When the reaction [C2H5S]* + HfCl4 → Cl* + [C2H5S]HfCl3* at a full inhibitor layer of diethyl sulfide (bound by Et2S → C2H5S* + C2H5*; 2.7 per nm²) on clean (110) surface of tungsten (1.48 nm² cell) is calculated with optB88-vdW//r2SCAN+rVV10 (remark: not checked against measurements; the top may be a constrained point on the way into the layer), the ΔE_TS (vs. separated reactants) is -0.25 eV.

When bis(cyclopentadienyl)cobalt adsorbed on a full inhibitor layer of (dimethylamino)trimethylsilane (bound by SiMe3(NMe2) → SiC5H14N* + ½ H2; 1.9 per nm²) on bare Ru(0001) (1.57 nm² cell) is calculated with transition-state theory on optB88-vdW//r2SCAN+rVV10 (remark: not checked against measurements; with estimated vibrations), the Arrhenius desorption activation energy of the intact molecule at 250 °C is 0.63 eV, the lg(k_des/s⁻¹), molecular desorption, T = 150 °C is 8.9, the lg(k_des/s⁻¹), molecular desorption, T = 250 °C is 10.4 and the lg(k_des/s⁻¹), molecular desorption, T = 350 °C is 11.3.

When the reaction Ru(acac)2(CO)2 → C12H13O6Ru* + H* (by C-H scission, with the H going to the surface's N; Ru(acac)2(CO)2 = bis(acetylacetonato)dicarbonylruthenium) on clean (100)-oriented TiN surface (1.78 nm² cell) is calculated with r2SCAN+rVV10 (remark: this method missed its lab check on barriers; the adsorbed molecule has a nearly broken bond), the activation barrier relative to the adsorbed state is 1.42 eV.

We ran rev-vdW-DF2//r2SCAN+rVV10 on the reaction Ta(NMe2)5 → Ta(NMe2)4* + NMe2* (Ta(NMe2)5 = pentakis(dimethylamido)tantalum) at a full inhibitor layer of aniline (bound by aniline → C6H6N* + ½ H2; 3.9 per nm²), less one molecule per cell, on uncovered cubic TaN(100) in a distorted form (1.54 nm² cell) (remark: not checked against measurements; from a constrained structure, not a true saddle; its electronic state is in doubt; the ideal slab's distortion is peculiar to this cell) and found that its ΔE_TS (vs. separated reactants) is 1.68 eV, its activation barrier relative to the adsorbed state is 2.54 eV and its transition-state destabilization by the inhibitor (positive if raised), inhibited minus uninhibited surface at their respective best sites is 3.69 eV.